DFT results

At the PBEsol level, Ti₂SnSrO₆ (space group P4/mmm) shows a ρ_calc of 5.589 g cm⁻³, an average nearest-neighbour interatomic distance of 2.107 angstrom, a cell parameter a of 3.895 angstrom, a c lattice constant of 7.797 angstrom and a mean bond length between the Sn site and its 12 nearest neighbours of 2.768 angstrom.